r2SCAN+rVV10 gives the band of the antisymmetric W-Cl stretch of Cl bonded to Mo and W (one mode per cell) at the reacting site before the step WCl4* → WCl3* + Cl* (earlier: WCl5 dissociates at its bond to Cl) on clean Mo(110) surface (1.1 nm² cell) a mean length of the stretching bonds of 2.394 Å and a Cartesian force constant between the bond's two atoms (along the bond) of 7.8 eV/Å². DD-PBE0 + transition-state theory with r2SCAN prefactors predicts that a-In-Ga-O (In:Ga = 2:1) containing an Cl_i defect (mean over sites) (remark: a learned potential made the glass; not checked against measurements; a lower hop is often missed; one hop doesn't show how mobile it is) has a log10 of the lowest-barrier hop's rate per second (charge -1, Cl moves to another place, at 100 °C) of -4.7, a log10 of the lowest-barrier hop's rate per second (charge -1, Cl moves to another place, at 250 °C) of 0.3 and a log10 of the lowest-barrier hop's rate per second (charge -1, Cl moves to another place, at 400 °C) of 3.1. CCSD(T)//ωB97X-D3(BJ) gives the gas-phase ion-pair formation e⁻ + AcOnBu → CH3CH2CH2CH2O⁻ + CH3CO⁺ + e⁻ (parent molecule: butyl acetate) (remark: not checked against measurements) a thermochemical threshold energy at 0 K of 9.44 eV. RPBE//rev-vdW-DF2 gives Si$_{2}$Cl$_{6}$ on silicon-terminated CoSi$_{2}$(111) with a pre-existing 1,4-diisopropyl-1,4-diazabutadiene (iPr-DAD) coverage of 0.7 per nm² (1.49 nm² cell, iPr-dad: 1,4-diisopropyl-1,4-diazabutadiene) (remark: the same calculation in rev-vdW-DF2 missed its lab check on clean surfaces; the clean surface's cell may differ in width) a change in adsorption energy from the clean surface (positive if weaker) of -0.08 eV. RPBE predicts that Ru (No. 225) (under a constant hydrostatic tension of 2 GPa) has a lattice constant a of 3.838 Å. PBEsol on HSE06 geometries predicts that Mg on In's site next to Zr on In's site in bixbyite In2O3 (Ia-3) (charge +1, spin 1/2, on the In site with 6 O at a mean 2.18 Å and the In site with 6 O at a mean 2.19 Å, about C1 symmetry, nucleus: In with 5 O at 2.09 to 2.19 Å, 2.58 Å from the atom with the most spin) has a quadrupole coupling eQVzz/h of ¹¹⁵In of 129 MHz and a net spin on the atom (in its Voronoi cell) of -0.001 electrons. DD-PBE0 on HSE06 geometries gives Mn on the B site in zinc-blende BN (charge 0, spin 2, about D2d symmetry, nucleus: N with 4 B at 1.56 to 1.58 Å, 3.01 Å from the atom with the most spin, mean of 12 alike) (remark: the ground state is unsure) an isotropic ¹⁴N hyperfine coupling a of 0.18 MHz, an axial ¹⁴N hyperfine coupling b (A∥ = a + 2b) of 0.21 MHz, a quadrupole coupling eQVzz/h of ¹⁴N of 0.26 MHz and a net spin on the atom (in its Voronoi cell) of 0.004 electrons. LDA on rescaled PBEsol geometries predicts that the step along [1-11] on the (110) surface of MoSi2 (C11b structure, unreconstructed, one layer high) (remark: the same calculation in r2SCAN+rVV10 missed its lab check; not converged with the slab's thickness or the k-mesh) has a ratio of step energies (this one's per length to that of the step along [1-10]) of 3.44. DD-RSH-CAM predicts that In on the Ge site in ordered GeSe$_{0.25}$S$_{0.75}$ (No. 2) (an ordered alloy, on the 2i site with 3 S neighbours at a mean 2.44 Å) has a distance from the In atom to its nearest neighbour, S (charge +1) of 2.56 Å, a displacement of the In atom from the lattice site (charge +1) of 0.53 Å, a distance from the In atom to its nearest neighbour, S (charge 0) of 2.62 Å, a displacement of the In atom from the lattice site (charge 0) of 0.24 Å, a distance from the In atom to its nearest neighbour, S (charge -1) of 2.74 Å and a displacement of the In atom from the lattice site (charge -1) of 0.29 Å. r2SCAN on r2SCAN+rVV10 geometries gives a Mo atom (in ClMoO2; bonded to 2 O and Cl, and to N and O of the surface) of the adsorbed product of the step N-H* + MoO2Cl2 → N-MoO2Cl* + HCl on aminated m-HfO$_{2}$(001) surface with bridging NH$_{2}$ and bridging OH coverages of 3.8 and 3.8 nm⁻², respectively (coverage 0.95 per nm²) (remark: the surface is metastable, as it has a lower form; the product may have lower forms; less sure, as electrons probably drifted into a level that the hole pulls down) a Bader charge of Mo (with the core hole, counting its charge) of 2.21 e and an adsorbate's gain of Bader electrons with the core hole (which overstates the charge transfer) of 0.63. PBE0-D3(BJ) on r2SCAN+rVV10 geometries gives the reaction Si-H + HBr → Si-Br + H2 of one molecule with one Si-H bond in amorphous hydrogenated silicon with 10 at.% hydrogen content (simulated as H$_{12}$Si$_{108}$) (at one 1.49 Å bond picked for a low transition state, with the attacked Si bonded to H at 1.49, Si at 2.32, Si at 2.32 and Si at 2.35 Å, and the leaving H to 1 Si) (remark: barely checked against measurements; a learned potential made the glass; other bonds change too; some cells of the glass have a lower form; probably about 0.2 eV too low, to judge by coupled cluster on molecules; the highest of 3 saddles; a higher saddle may lie on the way) a transition-state energy (relative to the free gas and the empty glass) of -0.09 eV. a mean-field microkinetic model on optB88-vdW//rev-vdW-DF2 (worse than guessing on published processes) gives thermal ALD of RuAl on Al/Ru-terminated RuAl(110) from [RuCl2(CO)3]2, then AlH3(N(CH3)3) (doses: 10 Pa for 2 s then 100 Pa for 10 s, with 5 s purges) (remark: this model missed its lab check; growth from the precursor alone may be false; the model has no sink for the precursor's carbon, so any that stays limits growth; some by-products' volatility is assumed; the cycles deposit an excess of the co-reactant's metal, off the film's composition, with solid C favoured; the amount may depend on the film's assumed reach; the co-reactant alone keeps depositing its own metal; the outcome rests on a by-product's vapour pressure, which is very unsure) a net Al growth per cycle (200 °C) of 21000 atoms/nm² and a net Ru growth per cycle (200 °C) of 3.2 atoms/nm². r2SCAN+rVV10//rev-vdW-DF2 gives adsorbed BCl$_{3}$ on Rh(100) (remark: the same calculation in rev-vdW-DF2 missed its lab check) an adsorption energy (negative if bound) of -2.02 eV and a formation energy (against HCl(g), BH3(g) and H2(g)) of -4.43 eV. ωB97M-V/SMD//B3LYP-D4 with 12 explicit outer waters plus a DLPNO-CCSD(T) correction found without them predicts that the formation of [Hg(C$_{2}$H$_{7}$NO)$_{2}$]²⁺ from [Hg(C$_{2}$H$_{7}$NO)(H$_{2}$O)$_{3}$]²⁺ and C$_{2}$H$_{7}$NO with release of 3 H$_{2}$O in aqueous solution (ligand, in any protonation state: ethanolamine) (remark: the same calculation in ωB97M-V/SMD missed its lab check; the method's mean absolute error on like measurements is 2.3 log units) has a log10 of the binding constant at 25 °C of 12.3. LAK on r2SCAN+rVV10 geometries predicts that Cd-substituted γ-InSe (R3m, 3.12% Cd on the In site, 5.3×10²⁰ cm⁻³) (bulk layered crystal, periodic array of neutral dopants, site beside 3 Se and 1 In (in its layer's lower half, along z), at the undoped r2SCAN+rVV10 lattice, site symmetry 3m, no spin-orbit coupling) (remark: not checked against measurements; another form is close in energy, and other methods may prefer it) has a number of free holes per dopant of 1. TASK on r2SCAN geometries predicts that Cl_O-doped TiO$_{2}$ anatase (I41/amd) at 3.12% O-site occupancy (1.8×10^21 cm^-3) (periodic array of neutral dopants, at the undoped r2SCAN lattice, site symmetry m, no spin-orbit coupling) (remark: not checked against measurements) has a Fermi level above the conduction band edge (undoped host with as many electrons in rigid bands) of 0.431 eV and a density of states at the Fermi level (undoped host with as many electrons in rigid bands) of 8.7e+21 per eV per cm³. r²SCAN predicts that AlN (wurtzite), Mg content 8.33% and V content 4.17% of cation sites (stress-free, one quasi-random Al42Mg4V2N48 cell, uniform polarization reversal through the layered hexagonal structure) (remark: not checked against measurements) has a switching barrier of 185.6 meV per formula unit, an energy of the reversed state relative to the start, with the dopants left in place of 4.6 meV per formula unit and a spontaneous polarization (half the charge switched along c) of 131.4 μC/cm². r²SCAN predicts that a defect pair of In on the Ga site and the N self-interstitial in GaN (net spin 2 μB at charge +1 and 1 μB at charge 0, in a metastable form at charge 0) (remark: the pair isn't bound at some charges) has a mass-weighted displacement ΔQ between the charge states (+1/0) of 3.99 amu^½ Å and a largest displacement of an atom between the charge states (+1/0) of 0.55 Å. r2SCAN+rVV10 gives the reaction Si-O + CH3OH → Si-OCH3 + H-O of one molecule with one Si-O bond in organosilicate glass (SiCOH) with 25% of the bridging O atoms replaced by CH$_{2}$ (Si$_{32}$C$_{16}$O$_{48}$H$_{32}$ supercell) (at one 1.64 Å bond picked for a low product, with the attacked Si bonded to 3 O and 1 C, and the leaving O to 2 Si at an angle of 135° to the bond, in the product) (remark: the glass is a bond-switching model) a distance from the attacked Si to the leaving O of 3.78 Å, a distance from the attacked Si to the molecule's O of 1.64 Å, a distance from the molecule's O to the transferred H of 1.79 Å and a distance from the leaving O to the transferred H of 0.97 Å. r2SCAN ΔSCF on r2SCAN+rVV10 geometries gives a P atom (in C4H10O3P; bonded to 3 O and C) of reacted BuPO3H2 (split into C4H10O3P (on Ti) and H (on Ti)) on bare TiN(100) (coverage 0.56 per nm²) (remark: its lab check passed, but had no case like this; other products may be lower; the hole is probably overscreened in this small cell) a core-level P 2p3/2 binding energy (from the Fermi level, calibrated to one measured line) of 133.57 eV. HSE06-D3(BJ)//r2SCAN+rVV10 predicts that the etch step (*O)SiF3 + CH2F2(g) → *OCH2F + SiF4(g) (CH2F2 breaking the last Si-O back bond; once the site has reacted with 1 HF) on geminal-silanol-terminated α-quartz SiO$_{2}$(0001) (9.7 OH nm⁻²) (1.44 nm² cell) has a computed gap of the thin slab with its surface states (before the step) of 7.45 eV, a highest occupied level of the slab (before the step, relative to vacuum) of -9.12 eV, a lowest unoccupied level of the slab (before the step, relative to vacuum) of -1.67 eV, a computed gap of the thin slab with its surface states (after the step, with any gaseous product gone) of 7.47 eV, a highest occupied level of the slab (after the step, with any gaseous product gone, relative to vacuum) of -8.96 eV and a lowest unoccupied level of the slab (after the step, with any gaseous product gone, relative to vacuum) of -1.50 eV. PW6B95-D3(BJ)//ωB97X-D3(BJ) predicts that the reactant complex of the gas-phase abstraction W((CH3)3CN)2(N(CH3)2)2 + H → W((CH3)3CN)2(CH3NCH2)(N(CH3)2) + H2 (doublet) (remark: not checked against measurements) has an enthalpy at 298 K relative to the separated reactants of -45.7 kJ/mol. HSE06 gives a defect pair of B on the C site and B on the C site in 3C-SiC (No. 216) (3C polytype, charge -1, spin 1/2, about C2v symmetry, nucleus: Si with 4 C at 1.88 to 1.89 Å, 4.79 Å from the atom with the most spin, mean of 2 alike) a net spin on the atom (in its Voronoi cell) of 0.007 electrons, a net s spin on the atom (in its PAW sphere) of 0.001 electrons, a net p spin on the atom (in its PAW sphere) of 0.004 electrons and a net d spin on the atom (in its PAW sphere) of 0.002 electrons. harmonic transition-state theory on r2SCAN+rVV10//rev-vdW-DF2 predicts that the surface reaction SiHCl$_{3}$_ad → SiHCl$_{2}$_ad + Cl_ad on Si-terminated WSi$_{2}$(112) (tetragonal phase) in the presence of 6.4 coadsorbed Br per nm² (1.24 nm² cell) (remark: the same calculation in rev-vdW-DF2 missed its lab check on clean surfaces' barriers; the layer has a lower arrangement that the search missed; the barrier may be too high, as the path starts above the reactants' lowest state; the surface itself rearranges; the layer rearranges into a higher form than its reference, and a lower one may exist) has a log10 of the reaction probability per collision from the gas (300 °C, if the layer doesn't block it) of -20.4. HSE06 predicts that Pd on the Ta site in B-Ta$_{2}$O$_{5}$ (No. 15) has a distance from the Pd atom to its nearest neighbour, O (charge 0) of 1.92 Å, a displacement of the Pd atom from the lattice site (charge 0) of 0.19 Å, a distance from the Pd atom to its nearest neighbour, O (charge -1) of 1.93 Å, a displacement of the Pd atom from the lattice site (charge -1) of 0.18 Å, a distance from the Pd atom to its nearest neighbour, O (charge -2) of 1.94 Å and a displacement of the Pd atom from the lattice site (charge -2) of 0.16 Å. RPBE on r2SCAN geometries predicts that vacancy-mediated migration of Be in Ir (No. 225) (on Ir's site, paired with a vacancy of Ir) (remark: the same calculation in r2SCAN missed its lab check on differences between solutes) has an activation energy of diffusion with equilibrium vacancies of 3.19 eV and an activation energy of diffusion at a fixed vacancy concentration of 1.71 eV. ωB97X-D3(BJ) gives the gas-phase abstraction Mo(PhEt)2 + CH3 → Mo(cyclo[C(CHCH3)CHCHCHCHCH])(PhEt) + CH4 (PhEt: ethylbenzene) a reaction entropy at 298 K and 1 bar of 8.7 J/(mol K) and a zero-point contribution to the reaction enthalpy of 3.2 kJ/mol. DD-PBE0 on HSE06 geometries predicts that a defect pair of Ga on the Hf site and La on the Hf site in ordered Hf$_{0.5}$Zr$_{0.5}$O$_{2}$ (No. 7) (polar orthorhombic phase, Hf and Zr in alternate (001) planes, charge -1, spin 1/2, about C1 symmetry, nucleus: La with 8 O at 2.31 to 2.93 Å, part of the defect, 4.48 Å from the atom with the most spin) (remark: this charge is never the stable one; the isotropic part lacks core polarization) has an isotropic ¹³⁹La hyperfine coupling a of 81.2 MHz and an axial ¹³⁹La hyperfine coupling b (A∥ = a + 2b) of 24.0 MHz. PBEsol gives a 6-atom Pd cluster on bare RuO2(110) (lowest flat-lying form) (remark: the slab's magnetism may be an artefact) a shortest Pd-Pd distance within the cluster of 2.48 Å, a shortest distance to a surface O atom of 2.06 Å, a net Bader charge on the cluster of 1.19 e, a net Hirshfeld spin moment on the cluster of 0.0 μB and an adhesion energy against the free cluster frozen in this shape (positive if bound) of 9.29 eV. HSE06 on r2SCAN geometries gives an O atom (bonded to 2 In and 1 Ga; 2.88 Å from the defect) at an O vacancy holding one H (charge +1; as H on metal; the missing O was bonded to 3 In; nearest metals In at 2.0 Å, In at 2.1 Å, In at 2.3 Å, Zn at 2.8 Å and Ga at 3.3 Å) in amorphous In-Ga-Zn-O (In:Ga:Zn = 3:1:1) (remark: such values missed their lab check; a learned potential made the glass; includes a lasting rearrangement of the glass) a quadrupole coupling C_Q of ¹⁷O of 4.20 MHz. PBEsol on HSE06 geometries gives a defect pair of Al on the Ga site and Li on the Ga site in β-Ga$_{2}$O$_{3}$ (charge -1, spin 1/2, on the Ga site with 4 O at a mean 1.84 Å and the Ga site with 6 O at a mean 2.00 Å, about C1 symmetry, nucleus: Ga with 6 O at 1.84 to 2.15 Å, 4.28 Å from the atom with the most spin) a quadrupole coupling eQVzz/h of ⁶⁹Ga of -25.8 MHz and a net spin on the atom (in its Voronoi cell) of 0.000 electrons. B3LYP-D4/C-PCM gives the third activated complex formed as the HF$_{2}$⁻ ion breaks the Si–N bond of Si(NHSiH$_{3}$)(OH)$_{2}$-NHSiH$_{3}$ (a cluster mimicking silicon nitride) in aqueous solution (3 further explicit waters, etchant at 1 mol/L, associative path; at this point: Si-N breaks) a Si-N distance (bond to the leaving group) of 2.547 Å and a magnitude of the imaginary frequency of 113 cm-1.